Simulation summary

crystal & case & functional & remark & result \\
\hline
chlorine-doped 2H-MoS2 (P63/mmc) at a doping level of 7.7×10²⁰ atoms/cm³ (2.08% S-site substitution) & no SOC, bulk layered, periodic neutral dopants at the undoped r2SCAN+rVV10 lattice constants, m site & LAK on r2SCAN+rVV10 geometries & not checked against measurements; another form is close in energy, and other methods may prefer it & shift on doping of the lowest level into which the conduction band edge splits (majority spin) -0.077 eV; spectral weight of the lowest level into which the conduction band edge splits (majority spin) 26 %; shift on doping of the second-lowest level into which the conduction band edge splits (majority spin) -0.027 eV; spectral weight of the second-lowest level into which the conduction band edge splits (majority spin) 30 %; shift on doping of the third-lowest level into which the conduction band edge splits (majority spin) 0.027 eV; spectral weight of the third-lowest level into which the conduction band edge splits (majority spin) 23 % \\
c-Si (Fd-3m) at a substitutional S doping level of 7.7×10²⁰ cm⁻³ (atomic fraction 1.56%) & periodic neutral impurities, r2SCAN lattice of the undoped host, spin-orbit coupling neglected & LAK on r2SCAN geometries & not checked against measurements; its carriers are neither clearly free nor bound; the conduction band edge is ill-defined & shift on doping of the lowest level into which the conduction band edge splits -0.273 eV; spectral weight of the lowest level into which the conduction band edge splits 47 %; shift on doping of the second-lowest level into which the conduction band edge splits -0.004 eV; spectral weight of the second-lowest level into which the conduction band edge splits 23 %; shift on doping of the third-lowest level into which the conduction band edge splits 0.259 eV; spectral weight of the third-lowest level into which the conduction band edge splits 27 % \\
4H-SiC (P63mc) with Se on 1.56% of the C sites (7.6×10²⁰ cm⁻³) & periodic array of neutral dopants, site beside 4 Si (hexagonal), at the undoped r2SCAN lattice, site symmetry m, no spin-orbit coupling & LAK on r2SCAN geometries & not checked against measurements; another form is close in energy, and other methods may prefer it & shift on doping of the lowest level into which the conduction band edge splits -1.109 eV; spectral weight of the lowest level into which the conduction band edge splits 12 %; shift on doping of the second-lowest level into which the conduction band edge splits -0.111 eV; spectral weight of the second-lowest level into which the conduction band edge splits 17 %; shift on doping of the third-lowest level into which the conduction band edge splits -0.026 eV; spectral weight of the third-lowest level into which the conduction band edge splits 58 % \\
2H-MoS2 (space group P63/mmc) doped with 2.3×10²¹ cm⁻³ titanium occupying 12.5% of the molybdenum sites & layered bulk, neutral dopants in a periodic supercell, undoped r2SCAN+rVV10 lattice parameters, without SOC & r2SCAN on r2SCAN+rVV10 geometries & not checked against measurements & shift on doping of the lowest level into which the conduction band edge splits 0.117 eV; spectral weight of the lowest level into which the conduction band edge splits 68 %; shift on doping of the second-lowest level into which the conduction band edge splits 0.231 eV; spectral weight of the second-lowest level into which the conduction band edge splits 21 % \\